DFT results

Crystal	Symmetry	Case	Functional	Remark	Carbon-13 contact hyperfine coupling [MHz]	b(¹³C) (where A∥ = a + 2b) [MHz]	Voronoi spin population of the atom [electrons]
4H-SiC	P63mc	interstitial Co, 4H polytype, charge +1, spin 1, about C3v symmetry, nucleus: C with 4 Si at 1.88 to 1.90 Å, 5.01 Å from the atom with the most spin, mean of 6 alike	PBEsol on HSE06 geometries	-	2.11	0.25	0.004
cubic diamond (carbon)	-	substitutional boron impurity adjacent to a carbon vacancy, charge 0, spin 1/2, about Cs symmetry, nucleus: C with 3 C at 1.49 to 1.51 Å, with the most spin, mean of 2 alike	PBEsol on HSE06 geometries	may be spin-contaminated	144	42.7	0.398